Simulation summary

1. Fe2AsBr (space group R3m, rhombohedral): SCAN (remark: not the ground state) calculated VBM–CBM gap 0.00 eV
2. HfZrSe6 (space group Pm, monoclinic), on the lattice of HfZrS6: HSE06+D3(BJ) calculated VBM–CBM gap 0.00 eV
3. La4HF3Cl8 (space group Imm2, orthorhombic), at 0.5 GPa: HSE06+D3 calculated VBM–CBM gap 5.50 eV
4. Ir6CoNi (space group C2/m), spins 120° spiral: SOGGA calculated VBM–CBM gap 0.00 eV
5. ScInBr6 (space group Fm-3m, cubic): DD-r²SCANH calculated VBM–CBM gap 2.79 eV
6. In5As3S3 (space group Pmm2): HSE06 calculated VBM–CBM gap 0.86 eV
7. Fe2BC3 (space group Fmm2, orthorhombic): PBEsol+SOC calculated VBM–CBM gap 0.00 eV
8. Nb3Co2Mo2 (space group R-3m, rhombohedral): HSE06 calculated VBM–CBM gap 0.00 eV